Simulation summary

crystal & space group & method & crystal density [g/cm^3] & E$_{hull}$ (compound itself excluded from the hull) [meV atom⁻¹] \\
\hline
Ho3PON4 & I4/mcm & DFT (r2SCAN) & 9.50 & -16 \\